DFT results

1. Sc2RuGa8 (P4/mmm): r2SCAN DOS(EF) 0.27 per eV per atom
2. V4RuIr5 (P4/mmm): r2SCAN DOS(EF) 0.99 per eV per atom
3. Th5Sn3 (P6_3/mcm): r2SCAN DOS(EF) 0.55 per eV per atom
4. SrMg2Ir (Cmcm): r2SCAN DOS(EF) 0.48 per eV per atom
5. Ag5Ga7 (C2/m): r2SCAN DOS(EF) 0.31 per eV per atom
6. ScZnGe (Pnma): r2SCAN DOS(EF) 0.60 per eV per atom
7. MgCo6As4 (P-6m2): r2SCAN DOS(EF) 0.31 per eV per atom
8. Nb6RuPd (I4/mmm): r2SCAN DOS(EF) 0.86 per eV per atom
9. CaMn3Ga4O12 (Im-3): r2SCAN+U DOS(EF) 0.30 per eV per atom
10. Ti5Au (Cmmm): r2SCAN DOS(EF) 0.59 per eV per atom
11. BaNiN (P4/mmm): r2SCAN DOS(EF) 0.40 per eV per atom
12. La2MgNi4Sn3 (P-4m2): r2SCAN DOS(EF) 0.65 per eV per atom
13. Y8Ni2S (C2/m): r2SCAN DOS(EF) 0.73 per eV per atom
14. NbFeIrGa (F-43m): r2SCAN DOS(EF) 0.32 per eV per atom
15. Pd6ZnAl3 (P2_1/m): r2SCAN DOS(EF) 0.30 per eV per atom
16. Sc14ZrAl (Amm2): r2SCAN DOS(EF) 0.97 per eV per atom